DFT results

PBE+U gives rhombohedral Fe3NO4F3 (R3) a net spin moment of 0.00 μ_B/atom.

vdW-DF gives In4AuSb5 (R3m) an E_f of -0.03 eV atom⁻¹.

PBE+D3(BJ) gives trigonal Mo2Se3Te (P3m1) a minimum optical phonon frequency ω_min at the Γ point (imaginary modes negative) of 30.66 1/cm.

vdW-DF2 gives orthorhombic Ag5NiSn2 (Pmm2) (pressure: 3 GPa) an atomic volume of 20.2 Å^3/atom.

SevenNet-l3i5 (machine-learned potential) predicts that B1 CaSe has an atomic volume of 26.6 Å^3/atom.

LDA gives tetragonal ReRh (P4/mmm) (ε_[110] = +2%, uniaxial) a computed bandgap of 0.00 eV.

GGA-PBEsol gives trigonal Cr3O (P-31c) an E_f of -0.45 eV atom⁻¹.

PET-OMat-S (machine-learned potential) gives rhombohedral Li2NbAsO6 (R-3) an atomic volume of 10.0 Å^3/atom.

SevenNet-l3i5 (machine-learned potential) gives tetragonal Co2Cu (P4/mmm) (remark: doubtful: the cell is unstable against strain in DFT) an elastic stiffness constant C11 of 203.1 GPa, an elastic stiffness constant C12 of 23.90 GPa, an elastic stiffness constant C13 of 132.4 GPa, an elastic stiffness constant C33 of 220.6 GPa and an elastic stiffness constant C44 of 88.03 GPa.

LDA predicts that rhombohedral CoNi3Si4 (R3) (biaxial ε∥ = +1%, (0001) plane) has a density of states within about 0.2 eV of the Fermi energy of 0.328 states/eV per atom.

PBE+D3(BJ) gives monoclinic GeSi4C5 (Cm) (remark: doubtful) a CBM effective mass of 0.30 m_0.

MACE-MPA-0 (machine-learned potential) gives monoclinic Ru2Ni (C2/m) (biaxial ε∥ = -0.5%, (001) plane) a strain energy per atom of 0.968 meV per atom and a ⟨σ∥⟩ (tension positive) of -2.411 GPa.